Computed values

## spinel cadmium iron oxide
r²SCAN results
volume: 11.8 Å³ per atom

## trigonal EuB$_{2}$O$_{3}$F$_{2}$ [#150]
r2SCAN+rVV10 results
heat of formation: -3.16 eV atom⁻¹

## monoclinic CsCu$_{2}$F$_{5}$ [#15]
a study of an altermagnet's splitting in HSE06 (with r2SCAN's k-mesh correction) results
remark: from a coarse k-mesh
average altermagnetic splitting ⟨ΔE⟩ from HSE06: 0.070 eV

## monoclinic Lu$_{2}$CuRuO$_{6}$ [#14]
r²SCAN results
volume: 11.2 Å³ per atom

## Ni4Al3Si2 [R-3m]
r²SCAN results
density: 5.59 g/cc
atomisation energy per atom: 4.86 eV atom⁻¹
total density of states (TDOS) at E$_{F}$: 0.289 per eV per atom

## FeNb3Se6 [P6322]
r²SCAN results
density: 6.59 g/cc
atomisation energy per atom: 4.84 eV atom⁻¹
total density of states (TDOS) at E$_{F}$: 0.49 per eV per atom

## CNSeI [Cmc21]
r2SCAN+D4 results
calculated minimum direct band gap: 2.05 eV

## tetragonal Ni$_{2}$Be$_{3}$ [#139]
r²SCAN results
total magnetic moment per atom: 0.00 μ_B/atom

## trigonal NiInGaS$_{4}$ [#156]
r²SCAN results
remark: the magnetic order is undecided
maximum magnetic moment on an individual atom: 1.44 μ_B
volume magnetization μ$_{0M}$: 0.00 T
energy by which FM order is favored over the best competing order: -1 meV per magnetic atom

## ZrVNi [Cmcm]
PBE results
total magnetic moment per atom: 0.00 μ_B/atom

## KAgTe [P63/mmc]
HSEsol results
heat of formation: -0.75 eV atom⁻¹

## tetragonal ZrOTe [#129]
HSE06 results
calculated bandgap energy: 1.29 eV